First-principles data

| Formula | Symmetry | Theory | Longest distance from Sn to its first shell of neighbours [Å] |
|---|---|---|---|
| ordered Sn0.5Si0.5O2 | Cmmm | r²SCAN | 2.071 |